First-principles data

With PBEsol ΔSCF on r²SCAN+rVV10 geometries, we obtain for an I atom (bonded to Si, and to Mg of the surface; one of 2 alike) of intact adsorbed SiH2I2 on bare MgO(100) (coverage 0.71 per nm²) (remark: its lab check passed, but had no case like this) a core-level I 3d5/2 binding energy (from the vacuum level of the adsorbate-free surface, calibrated to one measured line) of 623.91 eV.